First-principles data

Calculations on O on F's site in matlockite-type SrClF [P4/nmm] with r2SCAN with HSE06 band edges yield a luminescence band width at 300 K for capture of an electron by the defect with charge 0 of 0.67 eV.
With r2SCAN with HSE06 band edges, we obtain for S on the Zn site in 6H-ZnS [P6₃mc] (site 2a at 0 0 0) a luminescence band width at 300 K for capture of a hole by the defect with charge -1 of 0.55 eV.
With r2SCAN with HSE06 band edges, we obtain for a F substitutional on O in Bi₃LuO₆ [R3̄] (site 18f at 0.02 0.17 0.87) a luminescence band width at 300 K for capture of a hole by the defect with charge 0 of 0.69 eV.
Calculations on a Mg substitutional on In in TaInSr₂O₆ [I4/m] with r2SCAN with HSE06 band edges (remark: further charges may be stable; The perfect crystal gains by a distortion that a defect or a carrier set off in another calculation, so it is probably unstable at 0 K, and these numbers are for the undistorted form) yield a luminescence band width at 300 K for capture of an electron by the defect with charge 0 of 0.68 eV.
Calculations on Sb on the Co site in CoSbS₃ [Pnma] with r2SCAN with HSE06 band edges (remark: further charges may be stable) yield a luminescence band width at 300 K for capture of a hole by the defect with charge +1 of 0.22 eV.
With DD-RSH-CAM, we obtain for a Se vacancy defect in cristobalite-like GeSe₂ [I4̄2d] a luminescence band width at 300 K for capture of a hole by the defect with charge -1 of 0.40 eV.
Calculations on an Al substitutional on Si in α-SrSiO₃ [C2/c] (site 8f at 0.12 0.46 0.25) with r2SCAN with HSE06 band edges (remark: further charges may be stable) yield a luminescence band width at 300 K for capture of an electron by the defect with charge 0 of 0.75 eV.
With r2SCAN with HSE06 band edges, we obtain for a Cl substitutional on O in NbLi₃O₄ [P2/c] (site 4g at 0.26 0.14 0.02) (remark: further charges may be stable) a luminescence band width at 300 K for capture of a hole by the defect with charge 0 of 0.72 eV.
Calculations on a Si substitutional on N in AlN [Fm3̄m] with r2SCAN with HSE06 band edges (remark: further charges may be stable) yield a luminescence band width at 300 K for capture of an electron by the defect with charge 0 of 0.64 eV.
Calculations on a Cl substitutional on O in Bi₂O₆S [C2/c] (site 8f at 0.25 0.47 0.62) with r2SCAN with HSE06 band edges yield a luminescence band width at 300 K for capture of a hole by the defect with charge 0 of 0.63 eV.
Calculations on H on O's site in cubic Y2O3 [Ia-3] with HSE06 yield a luminescence band width at 300 K for capture of a hole by the defect with charge 0 of 0.67 eV.
Calculations on a Fe substitutional on Zr in ferroelectric orthorhombic ZrO₂ with r2SCAN with HSE06 band edges yield a luminescence band width at 300 K for capture of a hole by the defect with charge -2 of 0.61 eV.